With PBEsol+DMFT, we obtain for Hf5CrN6 (P2/m) a largest local d moment surviving at long times in the paramagnet of 1.972 μB and a maximum equal-time d-shell moment of 2.461 μB.
With HSE06 hybrid DFT, we obtain for a neutral P-on-Al antisite (site 3 of 6) in Al3PAs2 (Pm) (48-atom cell, from the pure elements) a formation energy E_f of 3.31 eV.
With vdW-DF-C09, we obtain for the (001) surface of Cs2Po5 (C2/m) (10.6 Å film) a calculated bandgap of 0.24 eV.
Calculations on a (001)-oriented surface of ZrS2 (zirconium(IV) sulfide) (Fd-3m) (5.1 Å film) with HISS yield a calculated bandgap of 2.60 eV. Experimentally, bulk ZrS2 (1T, P-3m1) has a band gap of 1.68 eV.